According to r2SCAN meta-GGA, MgAgInGa in No. 160 has a σ_abs/V for a small spherical nanoparticle in water at λ = 400–700 nm of 9.8 μm²/μm³ and a σ_abs/V for a small spherical nanoparticle in water at λ = 700–1350 nm of 3.8 μm²/μm³.
According to r2SCAN meta-GGA, Ni12AlSi3 in P4/mmm has a V/N of 10.5 A^3/atom.
According to r²SCAN+rVV10, C18H8N4O2 in C2/m has an enthalpy of formation of -0.01 eV atom⁻¹.
According to r2SCAN meta-GGA, Th3Ge2 in No. 127 has an elastic stiffness constant C11 of 149 GPa, an elastic stiffness constant C12 of 46.4 GPa, an elastic stiffness constant C13 of 63.6 GPa, an elastic stiffness constant C33 of 134 GPa, an elastic stiffness constant C44 of 61.4 GPa and an elastic stiffness constant C66 of 34.0 GPa.
At the r2SCAN meta-GGA level, YAuSb in No. 194 shows a mean Y Bader volume of 16.4 Å^3, a mean Au Bader volume of 25.6 Å^3 and a mean Sb Bader volume of 31.8 Å^3.
At the r²SCAN+U shifted to the HSE06 gap level, GaCrF5 in No. 71 shows a direct absorption edge (α = 1 μm⁻¹) of 5.50 eV, a calculated blueshift of the absorption onset from the bandgap of 1.84 eV, a direct absorption edge (α = 10 μm⁻¹) of 8.83 eV, an α at 589 nm (direct transitions only) of 0.00 per μm and a η_max of an ideal 0.5 μm thick solar cell (direct transitions only) of 0.1 %.
According to r2SCAN meta-GGA, BaSrZnIn in No. 216 has a B0 of 26 GPa.
According to r²SCAN+rVV10, C8H12N6O3 in No. 2 has a mean C Bader volume of 6.8 Å^3, a mean H Bader volume of 3.9 Å^3, a mean O Bader volume of 17.0 Å^3 and a mean N Bader volume of 14.8 Å^3.